MoBr₄* → MoBr₃* + Br* on Mo(110) precovered with 8.0 N/nm², surface cell area 1.12 nm² by harmonic transition-state theory on optB88-vdW//rev-vdW-DF2 (remark: the same calculation in rev-vdW-DF2 missed its lab check on clean surfaces' barriers; the saddle has no imaginary mode on a rigid slab; the layer rearranges into a higher form than its reference, and a lower one may exist) → log10 of the reaction probability per collision from the gas (300 °C, if the layer doesn't block it) 0.0
the reaction Ru(EtCp)(dmpd)* → Ru(cyclo[C(CHCH3)CHCHCHCH])(dmpd)* + H* on Ru(0001) precovered with 3.8 NH per nm², 1.59 nm² cell, dmpd: 2,4-dimethylpentadienyl by harmonic transition-state theory on optB88-vdW//rev-vdW-DF2 (remark: the same calculation in rev-vdW-DF2 missed its lab check on clean surfaces' barriers; any barrier to entering the layer is left out; may be too fast, as any rise to the separated fragments isn't counted) → log10 of the reaction probability per collision from the gas (300 °C, if the layer doesn't block it) -1.8